Calculated properties

According to mBEEF, Sr2Ag8ZnHg in P-6m2 has an enthalpy of formation of -0.25 eV/atom.
According to vdW-DF-cx, TiSn2Se6 in R-3 (remark: doubtful: it includes the strain energy of another functional's geometry) has an enthalpy of formation of -0.60 eV/atom.
According to r2SCAN+SOC, HgBi₂F₈ in C2/m has an enthalpy of formation of -2.18 eV/atom.
According to r2SCAN+rVV10, ordered Zr₀.₅Ti₀.₅Se₂ in P2/m has an enthalpy of formation of -1.42 eV/atom.